{"compound": "gas-phase oxidative addition WCp2 + H2S → WHCp2(SH)", "method": "transition-state theory with Eckart tunneling on r2SCAN-D4//ωB97X-D3(BJ)", "remark": "the same calculation in ωB97M-V missed its lab check on rates; part of the path wasn't followed, so the barrier may be higher; needs a change of spin, so may be far slower; may be far slower at low pressure; a path in another spin may be far faster; strong spin-orbit coupling is left out", "log10 of the rate constant in cm³ molecule⁻¹ s⁻¹ (100 °C, triplet path, high-pressure limit)": -14.6, "log10 of the rate constant in cm³ molecule⁻¹ s⁻¹ (200 °C, triplet path, high-pressure limit)": -14.2, "log10 of the rate constant in cm³ molecule⁻¹ s⁻¹ (300 °C, triplet path, high-pressure limit)": -14.0, "log10 of the rate constant in cm³ molecule⁻¹ s⁻¹ (400 °C, triplet path, high-pressure limit)": -13.7}
{"compound": "(CH3)2NNH2* → N(CH3)2* + NH2* on Ir(111) precovered with 7.8 Cl atoms/nm²", "system": "surface cell area 1.03 nm²", "method": "RPBE//rev-vdW-DF2", "remark": "the barrier may be too high, as the path starts above the reactants' lowest state; the saddle has no imaginary mode on a rigid slab; the layer rearranges into a higher form than its reference, and a lower one may exist; the search may have missed a lower arrangement of the layer", "energy of the transition state less that on the clean surface, both relative to the gas [eV]": 2.50}
{"compound": "non-crystalline In-Ga oxide of metal composition In:Ga = 1:5", "system": "O atom (bonded to 2 Ga; to 3 Ga without the defect; 3.54 Å from the defect) at an O vacancy holding one H (charge -1; as H on metal; the missing O was bonded to 3 Ga; nearest metals Ga at 1.8 Å, Ga at 1.8 Å, Ga at 2.6 Å, Ga at 3.4 Å and Ga at 3.5 Å)", "method": "r2SCAN", "remark": "such values missed their lab check; a learned potential made the glass; metals trap two of the electrons, and in HSE06 such forms are almost never as stable as charge +1; includes a lasting rearrangement of the glass; the sign means little, as η is near 1", "quadrupole coupling C_Q of ¹⁷O [MHz]": 5.27, "field-gradient asymmetry η": 0.99}
{"compound": "reaction Ru(C2H5)Cp(CO)2* → RuCp(CO)2* + C2H5* on Ru(10-15) precovered with 11.8 H per nm²", "system": "surface cell area 1.69 nm²", "method": "RPBE//rev-vdW-DF2", "energy of the transition state relative to the gas-phase reactant [eV]": 1.17}
{"compound": "reaction Ti(CH3)Cl3(g) + 2 SiHCl3(g) + 4 H2(g) → TiSi2(s) + CH4(g) + 9 HCl(g)", "method": "CCSD(T) with measured sublimation enthalpies and rev-vdW-DF2's formation energy of the solid", "reaction enthalpy at 298 K [eV]": 5.11}
{"compound": "amorphous SiO2 surface with 4.1 fluorine atoms per square nanometer", "system": "etch step (*O)2SiF2 + HF(g) → (*O)SiF3 + *OH (HF breaking the Si-O back bond; once the site has reacted with 1 HF), Si center, neighbors before reaction F (1.56 Å), F (1.57 Å), O (1.60 Å) and O (1.60 Å), scission of the 1.60 Å bond, 1.45 nm² cell", "method": "HSE06-D3(BJ)//r2SCAN+rVV10 with a ωB97M-V cluster correction", "remark": "not checked against measurements; one patch of a glass that a learned potential made; one site of one small amorphous model; the surface is metastable, as it has a lower form", "adsorption energy before reaction (negative if bound) [eV]": -0.34, "reaction energy (from the separated reactants to the product) [eV]": -0.38}
{"compound": "amorphous In-Ga-Zn-O (In:Ga:Zn = 2:1:1)", "system": "In atom (neighbours O at 2.02, 2.08, 2.20 and 2.24 Å; H at 2.28 Å; nearest metal In at 3.03 Å; 2.13 Å from the defect) at an O vacancy holding one H (charge 0; as H on metal; the missing O was bonded to 3 In and 1 Zn; nearest metals In at 2.0 Å, In at 2.1 Å, In at 2.4 Å, Zn at 2.5 Å and Zn at 3.5 Å)", "method": "LAK on r2SCAN geometries", "remark": "not checked against measurements; a learned potential made the glass; it may ionize in a larger cell; the isotropic part lacks core polarization; this form is never the stable one in HSE06", "isotropic ¹¹⁵In hyperfine coupling [MHz]": 968, "principal ¹¹⁵In hyperfine value (smallest in size) [MHz]": 923, "principal ¹¹⁵In hyperfine value (middle in size) [MHz]": 931, "principal ¹¹⁵In hyperfine value (largest in size) [MHz]": 1050}
{"compound": "β-Ga2O3", "space_group": "C2/m", "system": "Be on Ga's site next to Sn on Ga's site, charge 0, at a 4-fold site of Ga and a 6-fold site of Ga, Cs symmetry", "method": "PBEsol at r2SCAN's lattice", "mean distance from Be to 3 O neighbours (for the defect's Be) [Å]": 1.647}
{"compound": "bare monoclinic-phase HfO2 (-111) substrate", "system": "C atom (in C4H12NSi; bonded to 3 H and C; one of 2 alike) of the adsorbed product of the step SiH2(NEt2)2 → SiH2(NEt2)* + NEt2*, coverage 0.76 × 10¹⁴ cm⁻²", "method": "HSE06 ΔSCF on r2SCAN+rVV10 geometries", "remark": "its lab check passed, but had no case like this; the product may have lower forms", "core-level C 1s binding energy (from the vacuum level of the adsorbate-free surface, calibrated to one measured line) [eV]": 290.24}
{"compound": "first transition state in the aqueous cleavage of the Si-O bond of SiF-O at a bridgehead of the cage Si(OSiH2O)3SiH (a cluster model of SiO2) by F⁻", "system": "3 further explicit waters, etchant at 1 mol/L, associative path; at this point: Si-F forms", "method": "B3LYP-D4/C-PCM", "Si-O distance (bond to the leaving group) [Å]": 1.660, "magnitude of the imaginary frequency [cm-1]": 142, "Si-F distance (forming bond) [Å]": 2.368, "angle between the forming bond and the bond to the leaving group [degrees]": 177}
{"compound": "elementary step cyclo[CH2CH2CH2CH2CHCH]* → cyclo[CH2CH2CH2CHCHCH]* + H* on the Al/Ru-terminated RuAl(110) surface", "method": "harmonic transition-state theory on optB88-vdW//rev-vdW-DF2", "remark": "the same calculation in rev-vdW-DF2 missed its lab check on barriers", "log10 of the forward rate constant in s⁻¹ (200 °C)": 10.8, "log10 of the forward rate constant in s⁻¹ (300 °C)": 11.2, "log10 of the forward rate constant in s⁻¹ (400 °C)": 11.4, "log10 of the backward rate constant in s⁻¹ (300 °C, per site at unit coverages)": 7.8, "log10 of the reaction probability per collision from the gas (300 °C)": 0.0}
{"compound": "elementary step SiH3Cl* → SiH2Cl* + H* on the Si termination of tetragonal WSi2(112) at 8.0 nm⁻² Cl precoverage", "system": "surface cell area 1.24 nm²", "method": "harmonic transition-state theory on optB88-vdW//rev-vdW-DF2", "remark": "the same calculation in rev-vdW-DF2 missed its lab check on clean surfaces' barriers; the surface itself rearranges; the layer rearranges into a lower form than its reference; the layer rearranges into a higher form than its reference, and a lower one may exist; the layer has a lower arrangement that the search missed; may include a further rebuilding of the surface", "log10 of the backward rate constant in s⁻¹ (300 °C, per site at unit coverages)": 2.3}
{"compound": "amorphous In-Ga-Zn-O (In:Ga:Zn = 3:2:1)", "system": "O atom (bonded to 3 In and 1 Ga; 2.52 Å from the defect) at interstitial H (charge -1; as H on metal; nearest metals Ga at 1.7 Å, In at 2.1 Å, In at 2.1 Å, In at 2.9 Å and Ga at 3.2 Å)", "method": "r2SCAN", "remark": "not checked against measurements; a learned potential made the glass; usually not the lowest form at this charge; without the cell's charged background, about 0.2 eV higher per unit of positive charge; with the core hole its sign may differ", "initial-state O 1s binding-energy shift (relative to its element's mean in the defect-free film) [eV]": -0.03, "initial-state O 1s binding-energy shift (relative to the same atom without the defect) [eV]": -0.23}
{"compound": "rutile GeO2", "space_group": "#136", "system": "substitutional gallium impurity at the germanium site next to a substitutional silicon impurity at the germanium site, charge 0, spin 1/2, about Cs symmetry, nucleus: Ge with 6 O at 1.83 to 2.05 Å, 2.05 Å from the atom with the most spin", "method": "HSE06", "quadrupole coupling eQVzz/h of ⁷³Ge [MHz]": -25.7, "field-gradient asymmetry η": 0.72, "net spin on the atom (in its Voronoi cell) [electrons]": -0.007, "net s spin on the atom (in its PAW sphere) [electrons]": -0.002, "net p spin on the atom (in its PAW sphere) [electrons]": -0.005, "net d spin on the atom (in its PAW sphere) [electrons]": -0.002}
{"compound": "bixbyite In2O3", "space_group": "Ia-3", "system": "Ga on In's site next to interstitial F, charge 0, spin 1/2, on the In site with 6 O at a mean 2.18 Å, about C1 symmetry, nucleus: F with 2 In at 2.11 to 2.14 Å and 1 O at 2.34 Å, part of the defect, 2.34 Å from the atom with the most spin", "method": "r2SCAN on HSE06 geometries", "net spin on the atom (in its Voronoi cell) [electrons]": 0.057}
{"compound": "the reaction CH2CCH* → CH2* + CHC* on Hf/N-terminated HfN(100)", "method": "rev-vdW-DF2", "remark": "this method missed its lab check", "activation barrier from the adsorbed reactant [eV]": 1.35}
{"compound": "hexagonal BN", "system": "nitrogen vacancy next to an interstitial hydrogen atom, at the experimental lattice parameters, charge state 0", "method": "r2SCAN", "remark": "the vacancy's electrons may be shared out unevenly", "Bader charge of B (one atom 2.9 Å from the defect's centre) [e]": 2.22, "Bader charge of N (one atom 2.9 Å from the defect's centre) [e]": -2.23, "Bader charge of N (one atom 3.0 Å from the defect's centre) [e]": -2.23, "Bader charge of N (one atom 3.1 Å from the defect's centre) [e]": -2.21, "Bader charge of N (mean over 2 atoms 3.2 Å from the defect's centre) [e]": -2.22, "Bader charge of B (one atom 3.4 Å from the defect's centre) [e]": 2.23}
{"compound": "SnS-type SnGeSe2 monolayer, GeSe side up and SnSe side down", "system": "after relaxation of an initially polar structure", "method": "r2SCAN+rVV10", "remark": "not checked against measurements", "effective charge of a metal atom over its polar displacement [e]": 4.7}
{"compound": "single S atom on suspended graphene containing a 21.8° pentagon-heptagon tilt grain boundary", "method": "HSE06-D3(BJ) on r2SCAN+rVV10 geometries", "remark": "barely checked against measurements; a lower site may be missing", "binding energy (at its deepest site, against the free atom, positive if bound) [eV]": 1.00, "energy relative to an adatom on the pristine sheet (at its deepest site) [eV]": -0.47}
{"compound": "the product complex of the gas-phase ligand exchange HfH2Cl2 + SiH4 → HfH3Cl + SiH3Cl", "system": "singlet", "method": "r2SCAN-D4//ωB97X-D3(BJ)", "remark": "not checked against measurements", "enthalpy at 298 K relative to the separated reactants [kJ/mol]": 93.3}
{"compound": "clean Si(001)-2×1, strained by +3.0% in its plane", "system": "neutral Pb atom on Si's site, 2.51 nm² cell", "method": "RPBE//r2SCAN+rVV10", "remark": "r2SCAN+rVV10 missed its lab check", "segregation energy from the ninth atomic layer to the sixth atomic layer (negative if favourable) [eV]": -0.03}
{"compound": "one Cl atom replacing one O atom in amorphous In-Ga-Zn oxide (In:Ga:Zn atomic ratio 1:1:2)", "system": "substituting an O whose pristine bonds were In 2.04 Å, Zn 2.07 Å, Zn 2.10 Å, In 2.17 Å, EF = E_CBM, chemical potentials from ½Cl2 and ½O2", "method": "HSE06", "remark": "a learned potential made the glass; not checked against measurements; one site in one model; includes a lasting rearrangement of the glass", "formation energy (charge +1) [eV]": 0.47}
{"compound": "amorphous Na2Si2O5", "system": "reaction Na-O + NH3 → Na-NH2 + H-O of one molecule with one Na-O bond, at one 2.2 Å bond picked for a low transition state and for a low product, with the attacked Na bonded to 3 O, and the leaving O to 1 Si and 2 Na at angles of 87° and 145° to the bond", "method": "rev-vdW-DF2 on r2SCAN+rVV10 geometries", "remark": "barely checked against measurements; a learned potential made the glass; other bonds change too; probably about 0.2 eV too low, to judge by coupled cluster on molecules; the search is unsure in glasses with a metal; includes a lasting rearrangement of the glass", "transition-state energy (relative to the free gas and the empty glass) [eV]": 0.57}
{"compound": "gas-phase formation of Ta(CH3)2Cl3 and CH4 from Ta(CH3)3Cl2 and HCl by protonolysis", "method": "r2SCAN-D4//ωB97X-D3(BJ)", "remark": "the same calculation in ωB97M-V missed its lab check on activation energies", "activation enthalpy at 298 K (from separated reactants, singlet path) [kJ/mol]": 14.4}